Calculated properties

## hydroxylated wurtzite ZnO(0001) with a bridging OH density of 5.6 × 10¹⁴ cm⁻², surface Zn atom (bonded to 3 O, and to N of the adsorbate; 1.1 Å below the adsorbate-free surface's top heavy atom) beside the adsorbed product of the step O-H* + Hf(NMe2)4 → O-Hf(NMe2)3* + HNMe2, θ = 0.92 nm⁻²
r2SCAN+rVV10 results
remark: the slab has an unscreened polarization field; the product may have lower forms
smallest bond length d(Zn–O): 1.98 Å
largest bonded Zn–O distance: 2.03 Å
distance from surface Zn to the bonded N atom of the adsorbate: 2.02 Å

## amorphous InGaZnO4 with 6.9 OH per nm², surface Zn atom (bonded to 4 O; 2.5 Å below the adsorbate-free surface's top heavy atom) beside the adsorbed product of the step O-H* + AlMe3 → O-AlMe2* + CH4, coverage 0.86 per nm²
r2SCAN+rVV10 results
remark: one small patch, and a learned potential made the glass; the surface is metastable, as it has a lower form; the product may have lower forms
smallest bond length d(Zn–O): 1.88 Å
largest bonded Zn–O distance: 2.04 Å